Calculated properties

monoclinic ZrO2 (space group P21/c), S at the O position (S_O), charge +1, spin 1/2, on the O site with 3 Zr at a mean 2.09 Å, about C1 symmetry, nucleus: Zr with 6 O at 2.07 to 2.20 Å and 1 S at 2.47 Å, 2.47 Å from the atom with the most spin / PBEsol on HSE06 geometries (remark: this charge is never the stable one) / quadrupole interaction constant eQV_zz/h for zirconium-91 26.1 MHz / site spin magnetisation (Voronoi-cell integration) 0.002 electrons
ZrHfO4 (space group Pc), complex formed by La at the Hf position and W at the Hf position (La_Hf–W_Hf), polar orthorhombic phase, Hf and Zr in alternate (001) planes, charge -2, spin 3/2, about C1 symmetry, nucleus: Zr with 7 O at 2.05 to 2.31 Å, 3.46 Å from the atom with the most spin / HSE06 (remark: not checked against measurements) / quadrupole interaction constant eQV_zz/h for zirconium-91 -21.5 MHz / η_EFG 0.68
zircon (ZrSiO4), N at the O position (N_O), charge +2, spin 1/2, about C1 symmetry, nucleus: Zr with 8 O at 2.04 to 2.53 Å, 3.43 Å from the atom with the most spin / r2SCAN on HSE06 geometries (remark: a lower, rearranged state exists) / quadrupole interaction constant eQV_zz/h for zirconium-91 -44.1 MHz / site spin magnetisation (Voronoi-cell integration) 0.005 electrons